{"compound": "amorphous SiO2 with 4.1 OH per nm²", "system": "reaction O-H* + Hf(NEtMe)4 → O-Hf(NEtMe)3* + HNEtMe (Hf(NEtMe)4 = tetrakis(ethylmethylamido)hafnium) at a full inhibitor layer of bis(dimethylamino)dimethylsilane (bound by SiMe2(NMe2)2 + H* → SiC4H12N* + C2H7N; 2.1 per nm²), less one molecule per cell,, 1.45 nm² cell, gas at 10 Pa", "method": "transition-state theory on HSE06-D3(BJ)//r2SCAN+rVV10", "remark": "not checked against measurements; one patch of a glass that a learned potential made; the reference layer relaxed to a lower form; the slab has a lower form; with estimated vibrations", "Arrhenius activation energy of the reaction from the adsorbed state (250 °C) [eV]": 0.27, "log10 of the rate constant of the reaction from the adsorbed state in s⁻¹ (250 °C)": 10.7, "log10 of the reverse rate constant in s⁻¹ (250 °C)": 4.0, "log10 of the reaction probability per collision (250 °C)": -1.1}
{"compound": "clean Ru(0001) single-crystal surface", "system": "ordered monolayer of the phosphonic acid C12H27O3P (R-PO(OH)2 → RPO3* + H2, R = dodecyl)", "method": "rev-vdW-DF2", "remark": "not checked against measurements; a small difference, which magnifies errors", "reaction energy per added molecule (on going from 3.17 to 3.97 per nm², negative if favourable) [eV]": -3.4, "reaction energy per added molecule (on going from 3.97 to 4.54 per nm², negative if favourable) [eV]": -3.1}
{"compound": "the reaction CH2OH* → CH2* + OH* on Ir(111)", "method": "optB88-vdW//rev-vdW-DF2", "remark": "the same calculation in rev-vdW-DF2 missed its lab check; further bonds break past the saddle", "activation barrier from the adsorbed reactant [eV]": 0.71}
{"compound": "amorphous phase of In-Ga-Zn-O with 1:1:2 cation stoichiometry", "system": "In atom (bonded to 6 O; 2.24 Å from the defect) at an O vacancy (charge +2; the missing O was bonded to 3 In and 1 Zn; nearest metals In at 2.1 Å, In at 2.2 Å, Zn at 2.4 Å, In at 2.8 Å and Zn at 3.5 Å)", "method": "r2SCAN", "remark": "not checked against measurements; a learned potential made the glass; includes a lasting rearrangement of the glass; without the cell's charged background, about 0.2 eV higher per unit of positive charge; with the core hole its sign may differ", "initial-state In 1s binding-energy shift (relative to its element's mean in the defect-free film) [eV]": -0.17, "initial-state In 1s binding-energy shift (relative to the same atom without the defect) [eV]": -0.40}
{"compound": "O vacancy at the 180° domain wall on (010) in polar orthorhombic (Pca2₁) HfO2", "system": "locally Pbca wall with tetragonal-mode reversal but no polar-layer shift, moving with O going through the metal plane, one q = 0 defect per 53 Å² of wall, located at (0.25, 0.75, 0.25) in the non-polar parent cell, 3-fold O site", "method": "PBEsol on r2SCAN+rVV10 geometries", "remark": "not checked against measurements", "barrier for the wall to step through the defect (easier direction) [eV]": 0.712, "barrier for the wall to step through the defect (harder direction) [eV]": 0.771, "highest overall climb for the wall to pass the defect (easier direction) [eV]": 0.848, "highest overall climb for the wall to pass the defect (harder direction) [eV]": 0.863, "barrier for the same area of wall without the defect [eV]": 0.806}
{"compound": "Ta", "space_group": "Im-3m", "system": "Bi on Ta's site at the coherent twin boundary on (112), after sliding sideways from the ideal structure", "method": "r2SCAN", "Bader charge of Bi (on the site nearest the fault plane) [e]": -0.85, "distance from Bi to its nearest atom (on the site nearest the fault plane) [Å]": 2.929, "Bader charge of Bi (far from the fault) [e]": -0.85, "distance from Bi to its nearest atom (far from the fault) [Å]": 2.971, "relaxation volume (far from the fault) [Å³]": 5.9}
{"compound": "CH2NC dissociation into CH2 and CN on the Si-terminated (011) surface of IrSi (lattice axes b < a < c)", "method": "rev-vdW-DF2", "N-C distance in the transition state (breaking bond) [Å]": 2.53, "magnitude of the transition state's imaginary frequency (rigid slab) [cm-1]": 163, "net Bader charge on the adsorbate in the transition state [e]": -1.07, "zero-point correction to the forward barrier [eV]": -0.12}
{"compound": "H2O adsorbate on a GaAs(100)-(2×2) slab ending in As dimers that each hold one H atom", "system": "0.78 intact molecules per nm²", "method": "r2SCAN+rVV10", "deformation energy of the surface [eV]": 0.01, "deformation energy of the adsorbate [eV]": 0.01, "interaction energy of the deformed adsorbate and surface [eV]": -0.38, "nonlocal dispersion term of the adsorption energy [eV]": -0.11, "zero-point energy change on adsorption [eV]": 0.04, "highest harmonic wavenumber of the adsorbate [cm-1]": 3841}
{"compound": "amorphous Ga-Zn oxide (Ga:Zn = 1:2)", "system": "Ga atom (neighbours O at 1.83, 1.87 and 1.88 Å; H at 1.65 Å; nearest metal Zn at 2.83 Å; 1.65 Å from the defect) at an O vacancy holding one H (charge 0; as H on metal; the missing O was bonded to 1 Ga and 3 Zn; nearest metals Ga at 1.8 Å, Zn at 2.1 Å, Zn at 2.2 Å, Zn at 3.0 Å and Ga at 3.3 Å)", "method": "HSE06 on r2SCAN geometries", "remark": "a learned potential made the glass; this form is never the stable one in HSE06", "net s spin on the atom (in its PAW sphere) [electrons]": 0.004, "net p spin on the atom (in its PAW sphere) [electrons]": 0.007, "net d spin on the atom (in its PAW sphere) [electrons]": 0.001}
{"compound": "the gas-phase dissociative electron attachment e⁻ + TaOI → TaO⁻ + I", "method": "r2SCAN-D4//ωB97X-D3(BJ)", "remark": "not checked against measurements; a ground state's spin is unsure", "thermochemical threshold energy at 0 K [eV]": 2.35}
{"compound": "Si0.5Ge0.5(100) 2×1 with a single H bonded to each dimer atom", "system": "etch step (*Si)SiF3 + HF(g) + H2O(g) → *SiH + H2O(g) + SiF4(g) (HF breaking the last Si-Si back bond, with H2O as the proton's relay; once the site has reacted with 2 HF), one Si at the site starts with bonds of 1.58, 1.59 and 1.59 Å to F and 2.33 Å to another Si, simulation cell of 1.22 nm²", "method": "ωB97M-V//r2SCAN+rVV10 with a CCSD(T) cluster correction", "remark": "r2SCAN+rVV10 missed its lab check on barriers; one random arrangement of the alloy", "activation barrier (from the adsorbed state) [eV]": 1.52, "transition-state energy (relative to the separated reactants) [eV]": 0.82, "reverse barrier (from the adsorbed products) [eV]": 2.90}
{"compound": "PdSi (palladium monosilicide)", "space_group": "Pnma, no. 62", "system": "Si vacancy defect (Vac_Si)", "method": "r2SCAN + dilute-defect thermodynamics", "remark": "not checked against measurements", "effective formation energy at low temperature (stoichiometric crystal) [eV]": 0.81}